Computed values

[r2SCAN shifted to the HSE06 gap] BaRhF5 [P212121]: threshold energy for direct absorption of 1 per micrometer = 4.16 eV, calculated E_onset − Eg = 0.08 eV, threshold energy for direct absorption of 10 per micrometer = 4.42 eV, absorption coefficient at 589 nm from direct transitions = 0.00 per μm, ideal solar cell efficiency for a 0.5 μm thick absorber with direct absorption only = 0.0 %
[r2SCAN shifted to the HSE06 gap] CaEu(OH)2Br2 [P3m1]: threshold energy for direct absorption of 1 per micrometer = 3.35 eV, calculated E_onset − Eg = 0.71 eV, threshold energy for direct absorption of 10 per micrometer = 3.42 eV, absorption coefficient at 589 nm from direct transitions = 0.00 per μm, ideal solar cell efficiency for a 0.5 μm thick absorber with direct absorption only = 2.2 %
[r2SCAN+rVV10 shifted to the HSE06 gap] Sr2NdPaS6 [P2_1/c, No. 14] (remark: 4f levels left out): threshold energy for direct absorption of 1 per micrometer = 3.33 eV, calculated E_onset − Eg = 0.17 eV, threshold energy for direct absorption of 10 per micrometer = 3.47 eV, absorption coefficient at 589 nm from direct transitions = 0.00 per μm, ideal solar cell efficiency for a 0.5 μm thick absorber with direct absorption only = 2.2 %
[r2SCAN shifted to the HSE06 gap] Tl3La(BO3)4 [R32, No. 155]: threshold energy for direct absorption of 1 per micrometer = 3.88 eV, calculated E_onset − Eg = 0.74 eV, threshold energy for direct absorption of 10 per micrometer = 4.51 eV, absorption coefficient at 589 nm from direct transitions = 0.00 per μm, ideal solar cell efficiency for a 0.5 μm thick absorber with direct absorption only = 0.1 %
[r2SCAN+U shifted to the HSE06 gap] KTlUBr6 [P-31c, No. 163]: threshold energy for direct absorption of 1 per micrometer = 3.69 eV, calculated E_onset − Eg = 0.74 eV, threshold energy for direct absorption of 10 per micrometer = 4.55 eV, absorption coefficient at 589 nm from direct transitions = 0.00 per μm, ideal solar cell efficiency for a 0.5 μm thick absorber with direct absorption only = 1.4 %
[r2SCAN shifted to the HSE06 gap] PbCu(CO3)2 [P-1, No. 2]: threshold energy for direct absorption of 1 per micrometer = 3.58 eV, calculated E_onset − Eg = 0.09 eV, threshold energy for direct absorption of 10 per micrometer = 4.08 eV, absorption coefficient at 589 nm from direct transitions = 0.00 per μm, ideal solar cell efficiency for a 0.5 μm thick absorber with direct absorption only = 1.0 %
[r2SCAN shifted to the HSE06 gap + SOC] RbPb3Br7 [C2/m]: threshold energy for direct absorption of 1 per micrometer = 2.88 eV, calculated E_onset − Eg = 0.05 eV, threshold energy for direct absorption of 10 per micrometer = 3.05 eV, absorption coefficient at 589 nm from direct transitions = 0.00 per μm, ideal solar cell efficiency for a 0.5 μm thick absorber with direct absorption only = 5.8 %
[r2SCAN+U shifted to the HSE06 gap] MgMnV4O12 [C2, No. 5]: threshold energy for direct absorption of 1 per micrometer = 2.87 eV, calculated E_onset − Eg = 0.03 eV, threshold energy for direct absorption of 10 per micrometer = 3.08 eV, absorption coefficient at 589 nm from direct transitions = 0.00 per μm, ideal solar cell efficiency for a 0.5 μm thick absorber with direct absorption only = 6.0 %
[r2SCAN shifted to the HSE06 gap] SrSiO3 [Pna2_1, No. 33]: threshold energy for direct absorption of 1 per micrometer = 6.88 eV, calculated E_onset − Eg = 0.82 eV, threshold energy for direct absorption of 10 per micrometer = 7.70 eV, absorption coefficient at 589 nm from direct transitions = 0.00 per μm, ideal solar cell efficiency for a 0.5 μm thick absorber with direct absorption only = 0.0 %
[r2SCAN shifted to the HSE06 gap] SrCuF5 [C2/c, No. 15]: threshold energy for direct absorption of 1 per micrometer = 3.54 eV, calculated E_onset − Eg = 0.06 eV, threshold energy for direct absorption of 10 per micrometer = 3.55 eV, absorption coefficient at 589 nm from direct transitions = 0.00 per μm, ideal solar cell efficiency for a 0.5 μm thick absorber with direct absorption only = 1.0 %
[r2SCAN shifted to the HSE06 gap] Ca2InO3F [P4/nmm, No. 129]: threshold energy for direct absorption of 1 per micrometer = 4.69 eV, calculated E_onset − Eg = 1.05 eV, threshold energy for direct absorption of 10 per micrometer = 5.62 eV, absorption coefficient at 589 nm from direct transitions = 0.00 per μm, ideal solar cell efficiency for a 0.5 μm thick absorber with direct absorption only = 0.0 %
[r2SCAN+rVV10 shifted to the HSE06 gap] Y2SnCl8 [C2/m, No. 12]: threshold energy for direct absorption of 1 per micrometer = 3.68 eV, calculated E_onset − Eg = 0.22 eV, threshold energy for direct absorption of 10 per micrometer = 4.56 eV, absorption coefficient at 589 nm from direct transitions = 0.00 per μm, ideal solar cell efficiency for a 0.5 μm thick absorber with direct absorption only = 0.5 %